We ran DFT-LDA on the (0001) surface of rubidium molybdenum selenide RbMo3Se3 [#176] (4.5 Å slab) (remark: doubtful: it includes the strain energy of another functional's geometry) and found that its surface energy is 1.04 J/m2.
When Br substituting for Se in lanthanum gallium selenide La5GaSe4 [#87] (1-in-12 replacement) is calculated with r2SCAN meta-GGA, the lattice constant a is 9.761 Å, the lattice constant c is 6.142 Å, the mean distance from the doped site to its 6 nearest neighbours is 3.171 Å and the change in volume per atom is 0.142 %.
When the niobium platinum silicide Nb2PtSi2 [#12] is calculated with r2SCAN meta-GGA, the lattice constant a is 10.16 Å, the lattice constant b is 3.748 Å and the lattice constant c is 9.325 Å.
We ran GGA-PBEsol on YNi4Sb2 [P42/mnm] and found that its elastic constant C33 is 233.7 GPa, its elastic constant C44 is 62.36 GPa, its Poisson's ratio (Hill average) is 0.334, its longitudinal speed of sound in a polycrystal is 4.933 km/s, its transverse speed of sound in a polycrystal is 2.461 km/s and its elastic Debye temperature is 328.1 K.